HSE06 gives Ti15In6Bi2As (Fmmm) a calculated band gap of 0.00 eV. r2SCAN+D3(BJ)-ATM predicts that Zr4AsSe3S2 (C2/m, no. 12) has a calculated band gap of 0.00 eV. vdW-DF-cx gives the (11-20) surface of zirconium titanium vanadium nitride ZrTi2VN4 (R-3m, no. 166) (7.5-Å-thick slab) a calculated band gap of 0.00 eV. HISS gives the (11-20) surface of ordered In0.4Al0.6P0.6Sb0.4 (R3m, no. 160) (6.2-Å-thick slab) a calculated band gap of 0.94 eV. HSE06+D3(BJ) gives the tin telluride SnTe2 (P4_2/nmc, no. 137) a calculated band gap of 0.37 eV. HSE06 gives intermetallic SrAgAl6 (P4/mmm, no. 123) a calculated band gap of 0.00 eV. HSE03 gives the (110) surface of AgCu3 (P4/mmm) (5.7 Å film) a calculated band gap of 0.00 eV. HSE06+D3 predicts that a sheet of LaOAt (P4/nmm, no. 129) (2-layer stack) has a calculated band gap of 4.33 eV. HSE06 predicts that LiBa2RuO6 (Fm-3m) has a calculated band gap of 0.00 eV. HSE06 predicts that the (100) surface of iridium silicide IrSi (P2_1/c, no. 14) (4.2-Å-thick slab) has a calculated band gap of 0.00 eV. HSE06 gives intermetallic Ti3Nb2Ru5 (P4/mmm, no. 123) a calculated band gap of 0.00 eV. HSE06 gives the (001) surface of calcium tantalum nitride Ca3TaN3 (Cmcm, no. 63) (5.1-Å-thick slab) a calculated band gap of 1.63 eV. HSE06 gives Pb2CdO2Cl2 (C2/m) a calculated band gap of 3.35 eV. r2SCAN+rVV10 predicts that intermetallic WCo2Al (P4/mmm, no. 123) has a calculated band gap of 0.00 eV. HSE06 predicts that the (11-20) surface of titanium cobalt silicide TiCoSi4 (R-3m, no. 166) (9.0-Å-thick slab) has a calculated band gap of 0.00 eV. PBEsol+DMFT predicts that Hf2Ir2Co2ZnIn (P-4m2, no. 115) has a calculated band gap of 0.00 eV. r2SCAN predicts that the (010) surface of magnesium platinum silicide MgPt2Si2 (C2/m, no. 12) (10.3-Å-thick slab) has a calculated band gap of 0.00 eV. PBEsol predicts that the (110) surface of Mn4CuAl5 (P4/mmm) (5.8 Å film) has a calculated band gap of 0.00 eV. r2SCAN+rVV10+SOC gives the (10-10) surface of hafnium zirconium carbide HfZr2C3 (P-3m1, no. 164) (11.4-Å-thick slab) a calculated band gap of 0.00 eV. HSE06 predicts that the (010) surface of BaYNO (Pca2_1, no. 29) (8.4-Å-thick slab) has a calculated band gap of 1.79 eV. HISS gives the (101) surface of La3Zn2 (I4/mmm) (11.0 Å film) a calculated band gap of 0.00 eV. B1WC predicts that ordered NaBa0.5Sr0.5BO3 (Cm, no. 8) has a calculated band gap of 5.24 eV. HSE12 predicts that a sheet of iron cobalt telluride FeCoTe4 (P2/m, no. 10) (2-layer stack) has a calculated band gap of 0.00 eV. PBEsol+DMFT predicts that intermetallic Pt10NiPd (Cm, no. 8) has a calculated band gap of 0.00 eV. r2SCAN predicts that a (100) film of intermetallic SrPd2InSn (ca. 9 Å thick, in the ordered crystal's own setting, outermost Sn sites occupied by Si) has a calculated band gap of 0.00 eV. HISS gives the (010) surface of Mg3S2Se (Immm, no. 71) (13.2-Å-thick slab) a calculated band gap of 3.49 eV. N12-SX predicts that ordered CdSe0.5Te0.5 (I-42d, no. 122) has a calculated band gap of 1.41 eV. HSE06 gives the (100) surface of intermetallic YPd3Au4 (I4/mmm, no. 139) (8.1-Å-thick slab) a calculated band gap of 0.00 eV. HSE06 gives the (110) surface of intermetallic Mn2FeGa (Fm-3m, no. 225) (4.1-Å-thick slab) a calculated band gap of 0.00 eV. HSE06 gives the (0001) surface of V4Mo3 (R-3m) (6.2 Å film) a calculated band gap of 0.00 eV. HSE06+D3 gives WMo2Se3Te3 (Cm, no. 8) a calculated band gap of 1.38 eV. r2SCAN gives the (110) surface of intermetallic W2Pt3Pd (Pmm2, no. 25) (4.5-Å-thick slab) a calculated band gap of 0.00 eV.